Q: What does r2SCAN+D4 give for Ga7P5Sb2 (R3m)?
A: The calculated energy band gap is 0.17 eV.

Q: What does PET-OMat-S (machine-learned potential) give for MgScAg4 (F-43m)?
A: The volume is 19.8 Å³ per atom.